Computed values

- La2PbTiO6 [#148]: r²SCAN (remark: doubtful) effective mass of electrons 2.54 m_e
- La2TeSeH2 [P-6m2]: TASK effective mass of electrons 0.38 m_e
- Li2TlBiBr6 [R-3]: GGA-PBEsol (remark: doubtful) effective mass of electrons 0.52 m_e
- CsAgOsO4 [#82]: GGA-PBEsol effective mass of electrons 0.86 m_e